Simulation summary

Crystal	Symmetry	Case	Functional	Remark	Surface energy [J/m²]
rhombohedral PdAu2	R-3m	(10-11) surface, 3.7 Å film	PBEsol	-	1.53
BaPdCuSb2	P4/nmm	(100) surface, 7.0 Å film	PET-MAD-S 1.6 (machine-learned potential)	-	0.70
LaNiGe	P63/mmc	(11-20) surface, 8.2 Å film	r2SCAN	-	1.36
tetragonal YScRhPt	P4mm	(110) surface, 4.7 Å film	HSE12s	doubtful: it includes the strain energy of another functional's geometry	1.20
tetragonal Sc2IrPt	P4/mmm	(110) surface, 9.1 Å film	r2SCAN	-	1.58
WTiO4	Pmc21	(110) surface, 7.2 Å film	LDA	doubtful: it includes the strain energy of another functional's geometry	0.90
orthorhombic sodium copper trifluoride	Pnma	(100) surface, 5.6 Å film	LDA	doubtful: it includes the strain energy of another functional's geometry	0.43
CaHgI2	R-3m	(11-20) surface, 11.0 Å film	r2SCAN	-	0.21
tetragonal Ba4SnP	P4/mmm	(101) surface, 18.2 Å film	PBEsol	-	0.36
tetragonal Zr4AuIn3	P4/mmm	(110) surface, 11.0 Å film	r2SCAN	-	1.38
monoclinic Zn3SSe2	Cc	(010) surface, 5.9 Å film	LDA	doubtful: it includes the strain energy of another functional's geometry	0.67
orthorhombic MgLa2	Cmcm	(001) surface, 11.4 Å film	PBEsol	doubtful: the cells may differ in a second way, such as a distortion that only some of them made, so their differences needn't come from the stated change	0.83
tetragonal Sc2TiZn3	P4/mmm	(110) surface, 13.7 Å film	r2SCAN	-	1.58
cubic PtSbAs	P2_13	(001) surface, 15.6 Å film	N12-SX	doubtful: it includes the strain energy of another functional's geometry	1.08
CsLiZrF6	P312	(11-20) surface, 8.2 Å film	PBEsol	-	0.53
rhombohedral potassium hexafluorobromate	R-3m	(11-20) surface, 7.7 Å film	r2SCAN+rVV10	-	0.17
AuCu2Zn	Pmmm	(110) surface, 17.4 Å film	LDA	doubtful: it includes the strain energy of another functional's geometry	1.42
monoclinic Sn5BiSe6	C2/m	(010) surface, 18.6 Å film	HSE12	doubtful: it includes the strain energy of another functional's geometry	0.21
orthorhombic Mg2Rh	Cmcm	(001) surface, 13.4 Å film	vdW-DF3-opt1	doubtful: it includes the strain energy of another functional's geometry	0.96
W2Cr	Cmcm	(001) surface, 6.5 Å film	PBEsol	-	3.54
monoclinic ZnBi2O4	C2/m	(010) surface, 6.8 Å film	HSE12s+SOC	doubtful: it includes the strain energy of another functional's geometry	0.46
Au3Sn2	Fdd2	(100) surface, 8.6 Å film	OFR2	doubtful: it includes the strain energy of another functional's geometry	0.56
LaPt2Ge	Cmcm	(100) surface, 10.2 Å film	PBEsol	-	1.25
tetragonal InAlSe2	I4/mcm	(100) surface, 4.1 Å film	r2SCAN	-	0.28